{"formula": "clean β-Mo2N-structure W2N(001), tetragonal phase", "case": "ordered monolayer of the amine C8H19N (R-NH2 → RNH2*, R = octyl)", "xc": "r2SCAN+rVV10 on rev-vdW-DF2 geometries", "remark": "not checked against measurements; the uncoated surface has a lower, rebuilt form; a small difference, which magnifies errors", "reaction energy per additional molecule as coverage goes from 3.64 to 5.46 nm⁻² (negative if favourable) [eV]": -1.7}